Task: estimate the optB88-vdW//rev-vdW-DF2 result for the reaction CHC(O)CHC(C)O* → CC(O)CHC(C)O* + H* on Mo(111) (remark: the same calculation in rev-vdW-DF2 missed its lab check).
Answer: activation energy from the adsorbed reactant 1.04 eV

Task: estimate the RPBE//rev-vdW-DF2 result for the reaction CNC(CH3)NC* → CH3CNC* + CN* on Ru(0001).
Answer: activation energy from the adsorbed reactant 1.89 eV

Q: What does r2SCAN+rVV10//rev-vdW-DF2 give for C–O bond scission in CO* to give C* and O* on Rh(111) at a precoverage of 4.0 C/nm² (1.01 nm² cell) (remark: the same calculation in rev-vdW-DF2 missed its lab check on clean surfaces' barriers; the layer rearranges into a higher form than its reference, and a lower one may exist; the slab's lower magnetic state isn't used)?
A: The activation energy from the adsorbed reactant is 3.42 eV, the reverse activation energy relative to the separately adsorbed products is 1.80 eV, the transition-state energy relative to the gas-phase reactant is 1.36 eV and the transition-state energy relative to that on the clean surface, both referenced to the gas phase is 0.84 eV.

Q: What does optB88-vdW//rev-vdW-DF2 give for the reaction Ir(hfac)* → Ir(CF3C(O)CC(CF3)O)* + H* on Ir(211) (hfac: hexafluoroacetylacetonate) (remark: the same calculation in rev-vdW-DF2 missed its lab check)?
A: The activation energy from the adsorbed reactant is 0.69 eV.

Q: What does optB88-vdW//rev-vdW-DF2 give for surface decomposition of SiH₂F* to SiHF* + H* on the Si termination of NiSi₂(111) (remark: the same calculation in rev-vdW-DF2 missed its lab check)?
A: The activation energy from the adsorbed reactant is 0.74 eV.